Simulation summary

1. MnNa2O8SrV2 in No. 14, B interstitial defect: r²SCAN+U relaxation volume of one B interstitial 13.7 Å^3, B-induced change in net cell magnetic moment (one atom added) -1 Bohr magnetons
2. Cu3La3Ni2 in No. 63, B interstitial defect: r2SCAN relaxation volume of one B interstitial 5.9 Å^3, B-induced change in net cell magnetic moment (one atom added) 0.00 Bohr magnetons
3. BeGe2N4Zn in No. 82, B interstitial defect: r2SCAN relaxation volume of one B interstitial 12.7 Å^3, B-induced change in net cell magnetic moment (one atom added) 1 Bohr magnetons
4. Ge4Pt3 in No. 166, B interstitial defect: r2SCAN relaxation volume of one B interstitial 13.9 Å^3, B-induced change in net cell magnetic moment (one atom added) 0.00 Bohr magnetons
5. Hf3N4Sc in No. 221, B interstitial defect: r2SCAN (remark: with one N atom pushed out of its site) relaxation volume of one B interstitial 15.1 Å^3
6. Ga2MoO6 in No. 136, B interstitial defect: r2SCAN relaxation volume of one B interstitial 6.9 Å^3, B-induced change in net cell magnetic moment (one atom added) 2.93 Bohr magnetons
7. BiGa2P in No. 122, B interstitial defect: r²SCAN+rVV10 relaxation volume of one B interstitial 23.2 Å^3, B-induced change in net cell magnetic moment (one atom added) 0.96 Bohr magnetons
8. V5C2 in C2/c, interstitial B: r2SCAN relaxation volume of one B interstitial 6.6 Å^3, B-induced change in net cell magnetic moment (one atom added) 0.00 Bohr magnetons
9. Cu5Ge2 in No. 63, B interstitial defect: r2SCAN relaxation volume of one B interstitial 4.3 Å^3, B-induced change in net cell magnetic moment (one atom added) 0.00 Bohr magnetons
10. Cd4ZnO5 in R3m, interstitial B: r2SCAN relaxation volume of one B interstitial 9.5 Å^3, B-induced change in net cell magnetic moment (one atom added) 0.00 Bohr magnetons
11. wurtzite-derived BeN2Si, B interstitial defect: r2SCAN relaxation volume of one B interstitial 12.0 Å^3, B-induced change in net cell magnetic moment (one atom added) 1 Bohr magnetons
12. MnCuAs in Pnma, interstitial B: r2SCAN relaxation volume of one B interstitial 21.2 Å^3, B-induced change in net cell magnetic moment (one atom added) 0.79 Bohr magnetons